Calculations on H_O in a-InAlO (In:Al = 2:1) (mean of the values at the individual sites) with HSE06 (relaxed in HSE06) (remark: a learned potential made the glass; not checked against measurements; the RPA puts such levels lower in energy; some of its traps are shallow in r2SCAN, and may ionise in a larger cell; at some sites another trap is over 1 eV lower) yield a trap depth Ec − Et (+1/-1) of -0.62 eV and an energy separation EC − ET for the +1/-1 transition, each charge state having made any downhill hop of -0.73 eV.
Calculations on interstitial H in amorphous In-Ga-Mg oxide (In:Ga:Mg = 1:1:1) (mean over sites) with HSE06 (relaxed in HSE06) (remark: a learned potential made the glass; not checked against measurements; the RPA puts such levels lower in energy; some of its traps are shallow in r2SCAN, and may ionise in a larger cell) yield a trap depth Ec − Et (+1/-1) of -0.22 eV and an energy separation EC − ET for the +1/-1 transition, each charge state having made any downhill hop of -0.27 eV.
Calculations on oxygen interstitial (O_i) in amorphous In-Ga oxide with In:Ga = 3:1 (site hosting a peroxo group at defect charge 0, one O having In neighbors at 2.11 and 2.13 Å, its partner In at 2.12 Å and Ga at 2.14 Å) with HSE06 hybrid DFT (remark: a learned potential made the glass; not checked against measurements, and a related check on crystals missed; a single hole may be bound too weakly; one site in one model; includes a lasting rearrangement of the glass) yield a trap depth Ec − Et (0/-1) of 0.62 eV, a trap depth Ec − Et (-1/-2) of 1.02 eV, a trap level Et − Ev (0/-1) of 1.64 eV and a trap level Et − Ev (-1/-2) of 1.23 eV.
With HISS, we obtain for interstitial H in amorphous In2O3 (in cells of 150 atoms) (N = 150 atoms, sample 5) (remark: a learned potential made the glass; not checked against measurements) a (+1/-1) CTL below the CBM (minimum-energy site for each charge, hydridic H only at -1) of -1.15 eV and a +1/-1 transition level depth below the conduction band edge, from the global-minimum site of each charge state of -0.99 eV.
With DD-PBE0, we obtain for an interstitial O2 molecule in a-InGaZnO of composition In:Ga:Zn = 5:1:6 (adjacent to a void, where the charge 0 state is a triplet O2 molecule with one O bound to Zn (2.32 Å) and one bound to no metal) (remark: a learned potential made the glass; not checked against measurements, and a related check on crystals missed; one site in one model; includes a lasting rearrangement of the glass) a trap depth Ec − Et (-1/-2) of 0.72 eV.
Calculations on In incorporated on the Mo sublattice (In_{Mo}) in 3R-moly disulfide with DD-RSH-CAM (remark: this method missed its lab check) yield a trap depth Ec − Et (-1/-2) of 0.50 eV.
Calculations on an O vacancy in amorphous In-Ga oxide (In:Ga = 2:1) (mean over 3 sites with 2 In + 2 Ga around the O site) with HSE06 hybrid DFT (remark: a learned potential made the glass; not checked against measurements; the RPA puts such levels lower in energy; some of its traps are shallow in r2SCAN, and may ionise in a larger cell; leaves out sites that trap nothing; at some sites another trap is over 1 eV lower) yield a trap depth Ec − Et (+2/0) of -0.55 eV.
Calculations on substitutional F at the O site in a-InGaZnO with In:Ga:Zn = 1:2:1 (threefold O site in the pristine host, with Ga at 1.84 Å, Zn at 1.92 Å and In at 2.10 Å) with HISS (remark: a learned potential made the glass; not checked against measurements; one site in one model; one of its charges may have a lower form; includes a lasting rearrangement of the glass) yield a trap depth Ec − Et (+1/-1) of -0.44 eV.
With HSE06 (relaxed in HSE06), we obtain for Cl on O's site in amorphous Ga-Zn oxide (Ga:Zn = 1:2) (mean over sites) (remark: a learned potential made the glass; not checked against measurements; some of its traps are shallow in r2SCAN, and may ionise in a larger cell) a trap depth Ec − Et (+1/-1) of -0.35 eV.
With HSE06 hybrid DFT, we obtain for N on O's site in amorphous In-Ga-Zn oxide (In:Ga:Zn = 4:1:1) (mean over 3 sites with 3 In around the replaced O) (remark: a learned potential made the glass; not checked against measurements, and a related check on crystals missed; the RPA puts such levels lower in energy) a trap depth Ec − Et (+1/-1) of 0.37 eV.
With r2SCAN meta-GGA, we obtain for interstitial O in amorphous InGaZnO4 (cooled at 270 K/ps) (at a site where it rests at charge 0 as a peroxide ion, with O bonded to Zn at 1.94 Å, Zn at 1.98 Å, and O bonded to Zn at 1.93 Å, In at 2.15 Å) (remark: a learned potential made the glass; not checked against measurements, and a related check on crystals missed; a single hole may be bound too weakly; one site in one model; includes a lasting rearrangement of the glass) a trap depth Ec − Et (-1/-2) of 0.86 eV and a trap level Et − Ev (-1/-2) of 0.37 eV.
Calculations on interstitial O in amorphous In-Ga-Zn-O with an In:Ga:Zn atomic ratio of 2:3:1 (site that relaxes to a peroxide ion in charge state 0, with one O bonded to Ga at 1.90 Å and In at 2.16 Å and the second O to Ga at 1.94 Å and Zn at 2.18 Å) with HSE06 (relaxed in HSE06) (remark: a learned potential made the glass; not checked against measurements, and a related check on crystals missed; one site in one model; includes a lasting rearrangement of the glass) yield a trap depth Ec − Et (0/-1) of 1.07 eV, a trap depth Ec − Et (-1/-2) of 1.73 eV, a trap level Et − Ev (0/-2) of 1.24 eV, a trap level Et − Ev (0/-1) of 1.57 eV and a trap level Et − Ev (-1/-2) of 0.91 eV.
Calculations on interstitial O in amorphous Ga-Zn oxide (Ga:Zn = 2:1) (at a site where it rests at charge 0 as a peroxide ion, with O bonded to Ga at 1.95 Å, Zn at 2.03 Å, Ga at 2.03 Å, and O bonded to Ga at 1.99 Å, Zn at 2.22 Å) with r2SCAN meta-GGA (remark: a learned potential made the glass; not checked against measurements, and a related check on crystals missed; a single hole may be bound too weakly; one site in one model; includes a lasting rearrangement of the glass; a lower form of another sort isn't counted; the holes would rather be in the valence band) yield a trap depth Ec − Et (-1/-2) of 1.95 eV and a trap level Et − Ev (-1/-2) of -0.01 eV.
With HSE06 (relaxed in HSE06), we obtain for Cl_O in a-Ga2O3 (at an O site with original Ga–O bond lengths of 1.86, 1.86 and 1.89 Å) (remark: a learned potential made the glass; not checked against measurements; one site in one model; one of its charges may have a lower form; may include the glass's own relaxation; includes a lasting rearrangement of the glass) a trap depth Ec − Et (+1/-1) of -0.17 eV.
With r2SCAN meta-GGA, we obtain for interstitial O in amorphous In-Ga-Zn-O with an In:Ga:Zn atomic ratio of 10:1:1 (site whose q = 0 optimized structure is a peroxide, cation distances 2.12 Å (In) and 2.15 Å (Ga) for one O, 2.17 and 2.18 Å (both In) for the other) (remark: a learned potential made the glass; not checked against measurements, and a related check on crystals missed; a single hole may be bound too weakly; one site in one model; includes a lasting rearrangement of the glass; a lower form of another sort isn't counted) a trap depth Ec − Et (-1/-2) of 0.83 eV and a trap level Et − Ev (-1/-2) of 0.16 eV.
With HISS, we obtain for interstitial O in amorphous In-Ga-Zn-O with an In:Ga:Zn atomic ratio of 1:1:2 (site whose relaxed q = 0 state is a peroxy group, bonds in Å: first O to Ga 1.93 and Zn 2.04, second O to Ga 1.89 and Zn 1.97) (remark: a learned potential made the glass; not checked against measurements, and a related check on crystals missed; a single hole may be bound too weakly; one site in one model; includes a lasting rearrangement of the glass) a trap depth Ec − Et (0/-1) of 1.34 eV and a trap level Et − Ev (0/-1) of 2.00 eV.